Simulation summary

According to r²SCAN, the (110) surface of Ba3SrF8 (space group I4/mmm) (ending in BaSrF4 over Ba2F4, from the bulk band edges) has an ionization potential of 7.35 eV.
According to HSE, Ge(As) in ZnAs₂ (space group P2₁/c) (at (0.39, 0.58, 0.72) on a 4e lattice site) has a transition level above valence band (0/-1) of 0.03 eV and a transition level below conduction band (0/-1) of 0.88 eV.
According to r²SCAN, a (001)-oriented AgAs₃O₈ surface (space group C2/m) (terminated by half a plane of Ag over O) has a surface energy of 0.34 J/m².
According to r²SCAN, a (131)-oriented Ni₅Si surface (space group Cmmm) (terminated by Ni₅Si over Ni₅Si) has an outer atoms move out from slab middle (Ni) of -0.03 Å and an outer atoms move out from slab middle (Si) of -0.02 Å.
At the r²SCAN level, a nearest-neighbor Si(Hf)–La(Hf) pair in ferroelectric orthorhombic HfO₂ (remark: the host may rearrange around La_Hf–Si_Hf(+1)) shows a binding energy (positive if they attract) (La_Hf(0) + Si_Hf(+1) → La_Hf–Si_Hf(+1)) of 0.75 eV.
According to r²SCAN, Bi₁₄O₁₆(SeO₄)₅ (space group C2) has a nearest neighbours (Se–O) of 1.64 Å and a nearest neighbours (Bi–O) of 2.09 Å.
At the HSE level, a (100)-oriented Rb₂Pt(CN)₄ surface (space group Imma) (terminated by half a plane of Rb over N, from the bulk band edges) shows an electron affinity of 1.93 eV.
According to r2SCAN with HSE06 band edges, Ag vacancy in AgCu2AsS4 (space group I-42m) has a transition level above valence band (0/-1) of 0.04 eV and a transition level below conduction band (0/-1) of 1.16 eV.